Simulation summary

Within r2SCAN, rhombohedral Cr$_{7}$In$_{2}$Fe$_{2}$S$_{16}$ (R3m) is found to have a largest atomic moment of 3.46 μB, a magnetisation of 0.45 T and a lead of parallel spins over the best other order of -49 meV per magnetic atom.
tetragonal HgLiCsSe$_{2}$ (I-4m2) was studied in G₀W₀@r2SCAN (with r2SCAN's spin-orbit coupling added), where its calculated least direct gap by G0W0 with spin-orbit coupling equals 2.08 eV and its calculated excess of the least direct gap over the band gap by G0W0 with spin-orbit coupling equals 0.00 eV.
trigonal FeCoCs$_{3}$O$_{5}$ (P3m1) was studied in r2SCAN+rVV10, where its volume equals 23.7 Å³ per atom.
monoclinic Al$_{2}$Si$_{2}$O$_{7}$ (C2/m) was studied in r2SCAN, where its shear modulus equals 75.8 GPa and its Young's modulus equals 201 GPa.